First-principles data

compound	space group	theory	result
mercuric bromoiodide (HgIBr)	Cmc2_1, orthorhombic	r²SCAN+rVV10	first moment of the normalized mercury partial phonon density of states 62 1/cm; first moment of the normalized iodine partial phonon density of states 80 1/cm; first moment of the normalized bromine partial phonon density of states 94 1/cm
CuFeCr4Se4S4	F-43m, cubic	r2SCAN	average phonon frequency 209 1/cm; Debye characteristic temperature from the first moment of the phonon spectrum 401 K; widest gap in the phonon density of states 24 1/cm; ZPE 38.9 meV/atom; specific isochoric heat capacity c_v at T = 298 K 0.412 J/(g K)
wurtzite-derived manganese germanium nitride	-	r2SCAN	first moment of the normalized manganese partial phonon density of states 195 1/cm; first moment of the normalized germanium partial phonon density of states 273 1/cm; first moment of the normalized nitrogen partial phonon density of states 567 1/cm
CaZn2As2	P-3m1, trigonal	r2SCAN	first moment of the normalized calcium partial phonon density of states 165 1/cm; first moment of the normalized zinc partial phonon density of states 131 1/cm; first moment of the normalized arsenic partial phonon density of states 161 1/cm
Sr3GeO5	P4/ncc, tetragonal	r2SCAN	first moment of the normalized strontium partial phonon density of states 137 1/cm; first moment of the normalized germanium partial phonon density of states 304 1/cm; first moment of the normalized oxygen partial phonon density of states 385 1/cm
CuBSeS	Cc, monoclinic	r2SCAN	first moment of the normalized copper partial phonon density of states 136 1/cm; first moment of the normalized boron partial phonon density of states 541 1/cm; first moment of the normalized selenium partial phonon density of states 192 1/cm; first moment of the normalized sulfur partial phonon density of states 325 1/cm
Y2Mo4O15	P2_1/c, monoclinic	r2SCAN	first moment of the normalized yttrium partial phonon density of states 180 1/cm; first moment of the normalized molybdenum partial phonon density of states 297 1/cm; first moment of the normalized oxygen partial phonon density of states 433 1/cm
CaCu3O4	Pm-3n, cubic	r2SCAN	first moment of the normalized calcium partial phonon density of states 247 1/cm; first moment of the normalized copper partial phonon density of states 215 1/cm; first moment of the normalized oxygen partial phonon density of states 417 1/cm
SrSn2As2	R-3m, rhombohedral	r²SCAN+rVV10	first moment of the normalized strontium partial phonon density of states 111 1/cm; first moment of the normalized tin partial phonon density of states 98 1/cm; first moment of the normalized arsenic partial phonon density of states 142 1/cm
KV(SO4)2	R-3, rhombohedral	r²SCAN+U	first moment of the normalized potassium partial phonon density of states 98 1/cm; first moment of the normalized vanadium partial phonon density of states 295 1/cm; first moment of the normalized sulfur partial phonon density of states 683 1/cm; first moment of the normalized oxygen partial phonon density of states 516 1/cm
NaC6O2Br4	P2_1/c, monoclinic	r²SCAN+rVV10	average phonon frequency 514 1/cm; Debye characteristic temperature from the first moment of the phonon spectrum 986 K; widest gap in the phonon density of states 138 1/cm; ZPE 95.6 meV/atom; specific isochoric heat capacity c_v at T = 298 K 0.475 J/(g K)
Li2ZnSnS4	Pc, monoclinic	r2SCAN	first moment of the normalized lithium partial phonon density of states 329 1/cm; first moment of the normalized zinc partial phonon density of states 144 1/cm; first moment of the normalized tin partial phonon density of states 147 1/cm; first moment of the normalized sulfur partial phonon density of states 240 1/cm
La3AgSiS7	P6_3, hexagonal	r2SCAN	first moment of the normalized silver partial phonon density of states 108 1/cm; first moment of the normalized lanthanum partial phonon density of states 106 1/cm; first moment of the normalized silicon partial phonon density of states 391 1/cm; first moment of the normalized sulfur partial phonon density of states 235 1/cm
Ta5S8	P6_3/mmc, hexagonal	r2SCAN	first moment of the normalized tantalum partial phonon density of states 149 1/cm; first moment of the normalized sulfur partial phonon density of states 312 1/cm
Ca2H3Br	P-3m1, trigonal	r2SCAN	first moment of the normalized calcium partial phonon density of states 171 1/cm; first moment of the normalized hydrogen partial phonon density of states 873 1/cm; first moment of the normalized bromine partial phonon density of states 98 1/cm
Zn3MnSe4	P-43m, cubic	r2SCAN	first moment of the normalized zinc partial phonon density of states 138 1/cm; first moment of the normalized manganese partial phonon density of states 177 1/cm; first moment of the normalized selenium partial phonon density of states 146 1/cm